Within HISS, an O vacancy near the interface of a-Al₂O₃ on ML WSe₂ (molecular O₂ reference state, Fermi level at Ev of the WSe₂ monolayer, site bonded to 3 Al lying 2.1 Å into amorphous Al₂O₃ from interface 2) (remark: one site in one model; not converged with the cell's size; a lower structure may be missing; not checked against measurements) is found to have a formation energy (charge +2) of 6.75 eV.

Within rev-vdW-DF2, the reaction MoCl4* → MoCl3* + Cl* on Mo(110) precovered with 3.6 C2H5 per nm² (1.12 nm² cell) (remark: this method missed its lab check on clean surfaces' barriers; it may split as it lands; further bonds break past the saddle) is found to have an activation barrier from the adsorbed reactant of 0.21 eV.

the reaction Ru(cyclo[CCHCHCHCH])(Cp)* → Ru(Cp)* + cyclo[CCHCHCHCH]* on Al/Ru-terminated RuAl(110) was studied in optB88-vdW//rev-vdW-DF2 (remark: this method puts whole depositions too far uphill; an adsorbate's ring lies on the surface, and has nearly left its metal), where its reaction energy (each species adsorbed separately) equals 0.09 eV.

Zn_Al in Ga₇AlAs₈ in F4̄3m (ordered alloy) was studied in HSE06, where its distance from the Zn atom to its nearest neighbour, As (charge -1) equals 2.44 Å and its displacement of the Zn atom from the lattice site (charge -1) equals 0.00 Å.

an S vacancy with added F near the interface of amorphous SiO2 on monolayer MoS2 (1.5 Å into the monolayer MoS2 from interface 1) was studied in HSE06+D3(BJ) (remark: one site in one model), where its net spin moment (charge state -1) equals 0.00 μB, its length of the F atom's shortest bond, to Mo (charge state -1) equals 2.123 Å and its intrinsic atomic orbital (IAO) charge of the F atom (charge state -1) equals -0.53 e.

An ordered monolayer of the carboxylic acid C5H10O2 (R-COOH → RCOO* + H*, R = butyl, H* on a surface anion) on clean β-Ga₂O₃(010) slab (4.37 molecules/nm², 3 per cell) was studied in BEEF-vdW on rev-vdW-DF2 geometries (remark: this kind of calculation missed its lab check; such changes were mostly too negative), where its change in work function on coating (the step in the vacuum level, with no band bending) equals -1.59 eV.

Within PBEsol at r2SCAN's lattice, the Fe_Ga-Mg_Ga complex in gallium(III) nitride (charge -1, Cs symmetry, local vibrational mode: the 2nd highest of 3, in a phonon gap) (remark: its lab check passed, but had no case like this) is found to have a harmonic wavenumber of 357 cm-1.

CF₄ on clean GaAs(110) (adsorbed as the whole molecule, 0.74 per square nanometre) was studied in ωB97M-V//r2SCAN+rVV10 (remark: the same calculation in r2SCAN+rVV10 missed its lab check), where its adsorption energy (negative if bound) equals -0.24 eV.

CHCHCHCHCCH_ads on iridium (100) was studied in rev-vdW-DF2, where its shortest bond from adsorbate C to surface Ir equals 2.05 Å and its longest C-C bond length within the adsorbate equals 1.49 Å.

Within r2SCAN, AlP (F-43m) at a substitutional Be doping level of 7.6×10²⁰ cm⁻³ (Al-site dopant fraction x = 3.12%) (neutral dopants on a regular lattice, r2SCAN cell of the dopant-free crystal) (remark: not checked against measurements) is found to have a change from spin-orbit coupling in the Fermi level's depth in the band (undoped host with as many holes in rigid bands) of 0.019 eV.

an O vacancy near the interface of amorphous SiO2 on β-Ga2O3(-201) (6.1 Å into the β-Ga2O3 from interface 1, at a site bonded to 4 Ga) was studied in HISS (remark: one site in one model; shallow levels aren't counted), where its stable charge with the Fermi level at the VBM of β-Ga2O3 equals 2 e and its stable charge with the Fermi level at the CBM of β-Ga2O3 equals 0.00 e.

4H polytype SiC(112̄0), adsorbed H coverage 14.9 nm⁻² on the initially clean surface (simulation cell with a 1.07 nm² cross-section parallel to the surface) was studied in HSE06//r2SCAN+rVV10 (remark: r2SCAN+rVV10 missed its lab check on level shifts), where its shift of the vacuum level from the unmodified surface (against the potential deep in the slab) equals -0.91 eV.

solid BiGa(tBu)3(Et)3 (molecular crystal, space group P21/c, 4 formula units per primitive cell) was studied in PBE0-D4//rev-vdW-DF2 (remark: the same calculation in rev-vdW-DF2 missed its lab check on differences between like compounds), where its static sublimation energy (no vibrations) equals 105.5 kJ/mol, its sublimation enthalpy at 298 K (estimated as the static energy minus 2RT) equals 100.6 kJ/mol and its D4 dispersion part of the static sublimation energy equals 121.6 kJ/mol.

Within r2SCAN+rVV10, bare Nb(110) following hydrogen adsorption, 19.6 × 10¹⁴ cm⁻² H added (simulation cell with a 0.92 nm² cross-section parallel to the surface) is found to have a mean Bader charge before the modification (surface Nb bonded to 1 H of the added atoms) of 0.10 e, a mean Bader charge after the modification (surface Nb bonded to 1 H of the added atoms) of 0.21 e, a mean length of the intact back bonds to Nb before the modification (surface Nb bonded to 1 H of the added atoms) of 2.835 Å and a mean length of the intact back bonds to Nb after the modification (surface Nb bonded to 1 H of the added atoms) of 2.881 Å.

An In atom (with a share of the trapped electrons; neighbours O at 2.04, 2.10 and 2.16 Å; nearest metal In at 2.77 Å; 2.69 Å from the defect) at interstitial H (charge -1; as a hydroxyl; nearest metals Zn at 2.5 Å, Zn at 2.5 Å, In at 2.7 Å, Zn at 2.7 Å and Zn at 2.8 Å) in amorphous oxide with a metal composition of In:Ga:Zn = 1:1:4 was studied in r2SCAN (remark: such values missed their lab check, which had only other elements; a learned potential made the glass; metals trap two of the electrons, and in HSE06 such forms are almost never as stable as charge +1; includes a lasting rearrangement of the glass), where its quadrupole coupling C_Q of ¹¹⁵In equals -290 MHz and its field-gradient asymmetry η equals 0.79.

The C_Al-Ge_Al complex in alpha-aluminium oxide (ground-state configuration in each charge state) was studied in r2SCAN (remark: not checked against measurements), where its transition level above valence band (+2/+1) equals 3.49 eV, its pressure coefficient of the transition level's height above the valence band (+2/+1) equals -18 meV/GPa and its pressure coefficient of the transition level's depth below the conduction band (+2/+1) equals 68 meV/GPa.

A C atom (bonded to 3 H and Ga, and to Zr of the surface) of intact adsorbed GaMe3 on clean monoclinic ZrO₂(1̄11) slab (areal coverage of 0.75 per square nanometer) was studied in r2SCAN ΔSCF on r2SCAN+rVV10 geometries (remark: not checked against measurements), where its core-level C 1s binding-energy shift (relative to C bonded to 3 H and Ga in gaseous GaMe3) equals -1.04 eV, its initial-state part of the C 1s shift (relative to C bonded to 3 H and Ga in gaseous GaMe3) equals 0.34 eV and its final-state (screening) part of the C 1s shift (relative to C bonded to 3 H and Ga in gaseous GaMe3) equals -1.38 eV.

One NH3 molecule in amorphous SiO₂ network (at one cell's bottleneck, in a ring of 11 Si and 11 O atoms, centred 2.2 Å from the nearest atom of the undisturbed glass, closest contact H to O 2.10 Å) was studied in r2SCAN+rVV10 (remark: a learned potential made the glass; a lower path may be missing), where its length of the hop over the barrier equals 3.8 Å, its largest net move of an atom of the glass in the hop over the barrier equals 0.3 Å, its barrier of that single hop from its shallower side (at coarser settings) equals 0.60 eV and its barrier of that single hop from its deeper side (at coarser settings) equals 1.01 eV.

Within DD-PBE0 on HSE06 geometries, the Mg_Hf-Si_Hf complex in hafnium zirconate in Pc (polar orthorhombic phase, Hf and Zr in alternate (001) planes, charge -1, spin 1/2, about C1 symmetry, nucleus: Hf with 7 O at 2.08 to 2.22 Å, 3.51 Å from the atom with the most spin) (remark: this charge is never the stable one) is found to have a net spin on the atom (in its Voronoi cell) of -0.001 electrons.

inward diffusion of O at the Al/Ni-terminated NiAl(110) surface (the most weakly bound atom of an adsorbed layer of 5.7 O atoms/nm² (4 per cell), with the others left on the surface, from its most stable site on the surface to that up to 2.15 Å deep) was studied in RPBE + harmonic transition-state theory on rescaled rev-vdW-DF2 geometries and vibrations (remark: not checked against measurements; metastable, as a structure with another adatom moved lies lower; the saddle leads to a state with another adatom moved), where its log10 of the rate constant in s⁻¹ (200 °C) equals -7.2, its log10 of the rate constant in s⁻¹ (300 °C) equals -3.7 and its log10 of the rate constant in s⁻¹ (400 °C) equals -1.2.

Re in P63/mmc was studied in PBEsol on rescaled r2SCAN geometries (remark: not checked against measurements), where its bulk ballistic conductance per area at 300 K (along [1-210]) equals 1.16 ×10¹⁵ S/m².

Sn diffusion by exchange with a vacancy in Ti₂AlC in P6₃/mmc (substitutional on the Al site, paired with V_Al) was studied in r2SCAN, where its Bader charge of Sn (in the lowest state) equals -1.31 e, its magnetic moment of Sn (in the lowest state) equals 0 μB, its relaxation volume (in the lowest state) equals 3.6 Å³, its shortest Sn-Ti distance (in the lowest state) equals 2.86 Å and its shortest Sn-Al distance (in the lowest state) equals 3.10 Å.

Within r2SCAN+rVV10, the reaction B-O + HCl → B-Cl + H-O of one molecule with one B-O bond in borosilicate glass (BSG) with 4 B atoms per 15 Si atoms (Si₃₀B₈O₇₂ cell) (for cleavage of one typical 1.36 Å bond between the B under attack (bound to 3 O) and the departing O (bound to 1 B and 1 Si, bond angle 149°)) (remark: the glass is a bond-switching model; the attacked bond doesn't fully break) is found to have a zero-point correction to the transition-state energy (relative to the free gas and the empty glass) of 0.02 eV and a zero-point correction to the reaction energy (from the free gas and the empty glass) of 0.12 eV.

Within PBEsol ΔSCF on r2SCAN+rVV10 geometries, an O atom (bonded to C; 3.7 Å above the adsorbate-free surface's top heavy atom) of intact adsorbed Mo(CO)6 on bare monoclinic HfO2(001) (coverage 0.95 per nm²) (remark: not checked against measurements; the surface is metastable, as it has a lower form; a bond of the surface opens) is found to have a core-level O 1s binding-energy shift (relative to O bonded to C in gaseous hexacarbonylmolybdenum) of -0.93 eV.